Simulation summary

formula  symmetry  case  functional  calculated bandgap [eV]
ZrRuIn  Cmcm  -  WC  0.0
Ta11Ru(001)  Immm  20.6 Å slab  r2SCAN+SOC  0.0
MoCoSi  Pnma  -  HSE06 hybrid DFT  0.0
RuAl6Si2(10-10)  P-62m  17.5 Å slab  HSE06 hybrid DFT  0.0
CaMgIn  Pnma  (001) surface, 13.1 Å film  DFT (PBEsol)  0.0
CdZnO2  Pna21  (100) surface, 14.7 Å film  r2SCAN meta-GGA  0.6
ordered Ti2CGe0.5Sn0.5(11-20)  P-6m2  7.8 Å slab  HSE06 hybrid DFT  0.0
Hf4MoPd(110)  P4/mmm  9.4 Å slab  rMS-RPBEl  0.0